Task: estimate the r2SCAN result for bulk GaN (P63mc) in which bismuth occupies 2.78% of the nitrogen positions (impurity density 1.2×10²¹ cm⁻³) (periodically repeated neutral dopants, lattice constants fixed at the undoped r2SCAN values, no SOC) (remark: not checked against measurements).
Answer: calculated ⟨E_IB⟩ − E_V of the lowest gap impurity band 0.92 eV, calculated E_min(IB) − E_VBM for the lowest in-gap impurity band 0.64 eV, calculated maximum energy of the lowest defect band in the gap above the valence band edge 1.55 eV, occupation of the lowest impurity band in the band gap 100 %, Bi-projected weight of the lowest gap impurity band 34 % and projection onto Bi's neighbours of the lowest-lying in-gap impurity band 20 %

Q: What does HSE06 on r2SCAN geometries give for a Ga atom (neighbours O at 1.84, 1.90 and 1.94 Å; H at 1.56 Å; nearest metal Ga at 2.98 Å; 1.56 Å from the defect) at an O vacancy holding one H (charge +1; as H on metal; the missing O was bonded to 3 Ga; nearest metals Ga at 1.6 Å, Ga at 2.7 Å, Ga at 3.2 Å, Ga at 3.4 Å and Zn at 3.4 Å) in amorphous GaZnO_x (Ga/Zn = 2/1) (remark: such values missed their lab check; a learned potential made the glass; the sign means little, as η is near 1)?
A: The ⁷¹Ga C_Q is -28.7 MHz and the η_Q is 0.91.

Q: What does r2SCAN on HSE06 geometries give for an iridium substitutional on zinc (Ir_{Zn}) in wurtzite OZn (space group No. 186) (charge +2, spin 1/2, about Cs symmetry, nucleus: O with 3 Zn at 2.01 to 2.03 Å and 1 Ir at 2.07 Å, 2.07 Å from the atom with the most spin) (remark: sensitive to the k-mesh; rough, as it's sensitive to the k-mesh; in a test radical the isotropic part was over 25% off the all-electron value)?
A: The isotropic hyperfine parameter a for ¹⁷O is -3.08 MHz and the A_dip(¹⁷O) (A∥ = A_iso + 2A_dip) is -1.82 MHz.

Q: What does RPBE//rev-vdW-DF2 give for Rh(CO)2* → Rh(CO)* + CO* on the (110) face of RhAl, Al/Rh-terminated, with 5.9 Al(CH3) nm⁻² preadsorbed (1.01 nm² surface supercell) (remark: this method puts whole depositions too far uphill; the layer rearranges into a higher form than its reference, and a lower one may exist)?
A: The energy of reaction with all species adsorbed separately is -0.73 eV.

Task: estimate the ωB97M-V/SMD//B3LYP-D4 result for the aqueous cleavage of the Ge-Si bond of Ge(SiH3)2(OH)-SiH3 (a cluster model of SiGe) by HF2⁻ with NH4⁺ (3 further explicit waters, etchant at 1 mol/L, its parts already together, an alternative to the lowest path found, direct path with no adduct) (remark: this method missed its lab check; ωB97M-V's barriers for Ge and SiGe are far above those from measured etch rates).
Answer: ΔG‡(25 °C, largest rise from reactants or any earlier minimum) 160.9 kJ mol⁻¹

Q: What does HSE06 give for a tin substitutional on lanthanum (Sn_{La}) in hexagonal La2O3 (space group No. 164) (charge 0, spin 1/2, about C3v symmetry, nucleus: O with 1 Sn at 2.09 Å and 3 La at 2.46 to 2.56 Å, 2.09 Å from the atom with the most spin, mean of 3 alike) (remark: this charge is never the stable one)?
A: The site-projected net spin of p character (PAW sphere) is 0.095 electrons.

Q: What does PBEsol give for randomly distributed substitutional F on Si sites in titanium silicide TiSi (space group No. 62) (6.2 defects per 100 lattice sites, i.e. 12% of the Si sublattice) (remark: many defects may have changed form on relaxing)?
A: The g(E_F), electronic density of states per atom at the Fermi level is 0.48 states/(eV atom).

Q: What does BEEF-vdW on rev-vdW-DF2 geometries give for an ordered monolayer of the thiol C18H38S (R-SH → RS* + ½ H2, R = octadecyl) on bare Ru(0001) (remark: not checked against measurements; a small difference, which magnifies errors)?
A: The ΔE per added molecule (3.97 → 4.54 molecules/nm², ΔE < 0 favorable) is -3.5 eV and the ΔE per added molecule (4.54 → 5.29 molecules/nm², ΔE < 0 favorable) is -3.9 eV.

Task: estimate the ωB97M-V//ωB97X-D3(BJ) result for the gas-phase dissociative electron attachment e⁻ + WCl5(NEt2) → WCl4(NEt2) + Cl⁻ (remark: not checked against measurements; far from the other functionals).
Answer: 0 K thermochemical threshold energy -1.66 eV

Task: estimate the r2SCAN on HSE06 geometries result for F on O's site next to Mg on Ti's site in rutile TiO2 (space group P42/mnm) (charge 0, spin 1/2, about C1 symmetry, nucleus: Mg with 1 F at 2.01 Å and 5 O at 2.02 to 2.06 Å, part of the defect, 2.06 Å from the atom with the most spin) (remark: this charge is never the stable one).
Answer: ²⁵Mg quadrupolar coupling constant C_Q 4.44 MHz and integrated spin magnetization in the atom's Voronoi volume -0.003 electrons

Task: estimate the r2SCAN result for Zn-doped Σ9 (114)[1-10] symmetric tilt grain boundary of fcc Ir (Ir substitutional site, 0.5 Å off the boundary plane, 1 solute/1.25 nm²) (remark: this method missed its lab check).
Answer: solute segregation energy, referenced to a substitutional site in bulk Ir (negative values favour segregation) -0.48 eV

Task: estimate the LAK on r2SCAN geometries result for an O atom (bonded to 2 Ga and 1 Zn at 1.83 to 1.98 Å) in amorphous In-Ga-Zn oxide (In:Ga:Zn = 1:2:1) (defect-free, quenched sample 8) (remark: such values missed their lab check; a learned potential made the glass; the sign means little, as η is near 1).
Answer: ¹⁷O C_Q -5.13 MHz

Q: What does ωB97M-V//ωB97X-D3(BJ) give for the formation of V(BCl2O)Cl4 from VOCl3 and BCl3 via gas-phase addition (remark: not checked against measurements)?
A: The TS enthalpy at 298 K relative to separated reactants (singlet pathway, step 2 of 2) is 66.1 kJ mol⁻¹.

Task: estimate the HSE06 at r2SCAN's lattice result for a scandium–fluorine defect pair (Sc_{Si}–F_{i}) in 4H-CSi (space group No. 186) (polytype 4H, total charge Q = +1, local symmetry Cs).
Answer: length of the defect's F-C bond 1.441 Å

Task: estimate the r2SCAN result for an O atom (bonded to 3 In; 2.96 Å from the defect) at an O vacancy (charge 0; the missing O was bonded to 3 In; nearest metals In at 1.6 Å, In at 1.9 Å, In at 2.1 Å, In at 3.6 Å and In at 3.6 Å) in amorphous InZnO_x (In/Zn = 5/1) (remark: such values missed their lab check; a learned potential made the glass).
Answer: ¹⁷O C_Q 5.60 MHz and η_Q 0.42

Task: estimate the B3LYP-D4/C-PCM result for the second intermediate in the aqueous cleavage of the Ge-Ge bond of Ge(OH)2-Ge on an edge of a ten-atom cage cut from germanium and capped with H, as on a (100) face (a cluster model of germanium) by OH⁻ (3 further explicit waters, etchant at 1 mol/L, associative path; at this point: with the bond broken and a new group on the center).
Answer: Ge-Ge bond distance (bond to the leaving group) 4.365 Å

Task: estimate the HSE06 ΔSCF result for a Si atom (bonded to 4 O at 1.61 to 1.63 Å; 2.9 Å from the defect's centre; 5.3 Å into the amorphous SiO2 from the interface at the N face (000-1) of GaN) at an O vacancy (charge +2; 2.7 Å into the amorphous SiO2 from the interface at the N face (000-1) of GaN) in a stack of SiO2/GaN structure with polar interfaces (remark: atoms' shifts narrowly missed their lab check; one small model of the interface; the frozen core made Si's shifts 12% too large in test molecules).
Answer: defect-induced shift in the Si 2p binding energy of the same atom 0.74 eV

Q: What does PBEsol on r2SCAN+rVV10 geometries give for a freestanding (010)-oriented nonpolar Pbcn Hf0.5Zr0.5O2 thin film with a thickness of 6 cation layers (hkl relative to a 4.9 Å × 5.7 Å × 5.2 Å cell, alternating Hf and Zr cation planes, each surface covered with 1 H2O per 26 Å² cell) (remark: the same calculation in r2SCAN+rVV10 missed its lab check; it may have no barrier to the lower form; only metastable)?
A: The surface energy γ (mean of both faces, relative to the crystal and free H2O at 0 K) is 0.5 J m⁻².

Q: What does rev-vdW-DF2 give for adsorbed CH2OH on Mo(321) (cyclopentadienyl precoverage 2.4 nm⁻²) (1.67 nm² surface supercell) (remark: this method missed its lab check on clean surfaces; the layer has a lower arrangement that the search missed)?
A: The formation energy (gas-phase references: CH4, H2O, H2) is 0.90 eV.

Q: What does r2SCAN give for the 16 O atoms (those within 4 Å of the defect) at an O vacancy with one H 2.6 Å away (charge -1; as H on metal; the missing O was bonded to 4 Zn; the metals nearest to the vacant site are Zn at 1.5 Å, Zn at 1.6 Å, Zn at 1.8 Å, Zn at 2.1 Å and Zn at 3.5 Å) in amorphous GaZnO_x (Ga/Zn = 1/2) (remark: not checked against measurements; a learned potential made the glass; metals trap two of the electrons, and in HSE06 such forms are almost never as stable as charge +1; without the cell's charged background, about 0.2 eV higher per unit of positive charge)?
A: The average initial-state O 1s BE shift vs. the same atoms in the defect-free cell is -0.14 eV.

Task: estimate the r2SCAN+rVV10 result for NaTaO3 perovskite (biaxially strained (001) film, ε = +2%, space group P1) (remark: not checked against measurements).
Answer: fractional contribution of oxygen to the valence band edge 0.99 and proportion of the conduction band edge derived from tantalum states 0.96

Task: estimate the r2SCAN+rVV10 result for adsorbed N2O on bare Al(111) (coverage 0.91 per nm², reacted: split into N2 (unbound) and O (on Al), 1 N-O bond opened) (remark: this method missed its lab check; other products may be lower).
Answer: reaction energy for chemisorption from the gas, with reaction at the surface (negative = exothermic) -5.15 eV

Q: What does LC-ωPBE-D3(BJ)/SMD//B3LYP-D4 give for aqueous Ge-Si scission with F⁻ as the etching species (GeH2(SiH3)-SiH3 cluster for SiGe) (with 4 extra explicit water molecules and 1 M etchant, via a direct route with no adduct, other than the lowest route identified) (remark: this method missed its lab check; rough, as a constrained structure stands in for a saddle; ωB97M-V's barriers for Ge and SiGe are far above those from measured etch rates)?
A: The ΔG‡(25 °C, largest rise from reactants or any earlier minimum) is 189.8 kJ mol⁻¹.

Task: estimate the HSE06 ΔSCF on r2SCAN+rVV10 geometries result for a C atom (in C12H29N3Ta; bonded to N and 3 C) of the adsorbed product of the step O-H* + Ta(NtBu)(NEt2)3 → O-Ta(NtBu)(NEt2)2* + HNEt2 on a-Ta2O5 with OH coverage of 4.7 nm⁻² (coverage 0.79 × 10¹⁴ cm⁻²) (remark: not checked against measurements; one small patch, and a learned potential made the glass; the surface is metastable, as it has a lower form; the product may have lower forms).
Answer: core-level C 1s binding-energy shift (relative to C bonded to N and 3 C in gaseous Ta(NtBu)(NEt2)3) -0.95 eV

Q: What does ωB97M-V/SMD//B3LYP-D4 give for the second transition state in the aqueous cleavage of the Si-O bond of Si(OSiH3)(OH)2-OH (a cluster model of SiO2) by HF with H3PO4 (3 further explicit waters, etchant at 1 mol/L, its parts already together, associative path; at this point: H transfer)?
A: The Si–O(leaving group) Wiberg bond index is 0.58, the IAO partial charge of the central Si is 1.92 e and the net atomic charge of the leaving O from IAO population analysis is -0.77 e.

Q: What does RPBE on rescaled PBEsol geometries give for the (243) surface of TiN (space group Fm-3m) (unreconstructed, vicinal to Ti-ended (111), lowest-energy edge termination in PBEsol at midway chemical potentials, whose least coordinated atom is Ti with 3 neighbours, with 1 more N atom per period than the crystal and its terraces would have) (remark: not checked against measurements)?
A: The surface energy γ (chemical potentials midway between the pure elements' limits) is 2.7 J m⁻².

Task: estimate the harmonic transition-state theory on RPBE//rev-vdW-DF2 result for SiH2Cl2* → SiHCl2* + H* on the Si-terminated CoSi2(111) surface with 1.8 PF3/nm² preadsorbed (1.12 nm² surface supercell) (remark: the reactant is unbound in this method, so this means little).
Answer: lg(k_fwd/s⁻¹) at 200 °C 5.8, lg(k_fwd/s⁻¹) at 300 °C 6.9 and lg(k_fwd/s⁻¹) at 400 °C 7.7

Task: estimate the r2SCAN+rVV10 result for the reaction As-As + HF → As-F + H-As of one molecule with one As-As bond in As2Se3 in the amorphous state (at one 2.46 Å bond picked as typical, with the attacked As bonded to 2 Se and 1 As, and the leaving As to 2 Se and 1 As at angles of 88° and 105° to the bond, with the molecule beside it, before it reacts) (remark: a learned potential made the glass).
Answer: d(As_attacked–As_leaving) 2.48 Å, d(As–F) between the attacked atom and the F from the molecule 3.44 Å, distance d(F–H) between the molecule's F and the H being transferred 0.96 Å and r(leaving As···transferred H) 3.31 Å

Q: What does harmonic transition-state theory on rev-vdW-DF2 give for HCl* → Cl* + H* on Si-terminated NiSi2(111) with 10.4 Si/nm² preadsorbed (1.15 nm² surface supercell) (remark: this method missed its lab check on clean surfaces' barriers)?
A: The lg(k_fwd/s⁻¹) at 200 °C is 12.4, the lg(k_fwd/s⁻¹) at 300 °C is 12.4, the lg(k_fwd/s⁻¹) at 400 °C is 12.4, the log10 k_b (s⁻¹ per site, unit coverages) at 300 °C is -0.8 and the log10 of the reactive sticking probability at 300 °C is 0.0.

Task: estimate the HSE06 result for Zr on Ga's site in zinc-blende GaP (space group F-43m) (net spin 1 μB at charge 0 and 2 μB at charge -1) (remark: such barriers missed their lab check, and real ones can be far lower).
Answer: classical e⁻ capture barrier (CCD curve crossing, q_initial = 0) 0.15 eV and Marcus barrier height for electron trapping at the defect with charge 0 0.15 eV

Q: What does DD-PBE0 on HSE06 geometries give for B on Ga's site next to Be on Ga's site in wurtzite GaN (space group P63mc) (charge 0, spin 1/2, about Cs symmetry, nucleus: Ga with 4 N at 1.92 to 2.01 Å, 2.01 Å from the atom with the most spin, mean of 2 alike) (remark: the isotropic part lacks core polarization)?
A: The ⁶⁹Ga isotropic hyperfine coupling is -85.7 MHz and the Ga-69 dipolar hyperfine constant A_dip (A∥ = A_iso + 2A_dip) is -1.24 MHz.

Q: What does HSE06 give for Zr on Hf's site next to a vacancy of O in monoclinic HfO2 (space group P21/c) (charge +1, spin 1/2, on the O site with 3 Hf at a mean 2.08 Å, about C1 symmetry, nucleus: O with 4 Hf at 2.11 to 2.31 Å, 4.39 Å from the atom with the most spin)?
A: The smallest-magnitude principal value of the ¹⁷O hyperfine tensor is -7.88 MHz, the ¹⁷O HFC principal value A_ii (second largest in magnitude) is -8.11 MHz, the ¹⁷O principal hyperfine coupling constant (largest in magnitude) is -20.5 MHz and the core correction A_1c to the ¹⁷O Fermi-contact hyperfine coupling is 2.63 MHz.